We ran r2SCAN + spin-orbit coupling on Sb2TeSe2 in R3m and found that its spin-splitting energy ΔE (VB) is 110 meV, its VB spin-splitting coefficient α is 1.4 eV Å, its energy separation of the spin-split conduction bands is 320 meV and its k-linear conduction-band spin-splitting coefficient is 3.7 eV Å. When K3Tl2AgCl6 in C2/m is calculated with r2SCAN + spin-orbit coupling, the spin-splitting energy ΔE (VB) is 0.00 meV, the VB spin-splitting coefficient α is 0.00 eV Å, the energy separation of the spin-split conduction bands is 0.00 meV and the k-linear conduction-band spin-splitting coefficient is 0.00 eV Å.